Calculated properties

r2SCAN predicts that HfNb3In10 (Amm2) (slab: large) (remark: +1.05 eV on another face) has an adsorption energy of H less that of N by r2SCAN of 0.72 eV.